Computed values

Compound & Space group & Method & Result \\
\hline
Bi₁₂Ga₁₁BO₄₈ & Cmmm, No. 65 & hybrid DFT (HSE06) & energy of formation -1.1 eV/atom \\
Cr3Al2C & P4132 & hybrid DFT (HSE06) & largest atomic moment 2.81 μB; magnetisation 0.40 T; lead of parallel spins over the best other order -195 meV per magnetic atom \\
TaNBrCl & C2/m, No. 12 & hybrid DFT (HSE06) & computed band gap 3.0 eV \\
Cs₂ZnInBi₂ & P-4m2, No. 115 & r²SCAN+rVV10 & elongation of the equilibrium shape 1; flatness of the equilibrium shape 1.99; share of the equilibrium shape on its main form of face 48 %; mean surface energy of the equilibrium shape 0.25 J/m²; formation energy of a 5 nm particle -0.302 eV per atom \\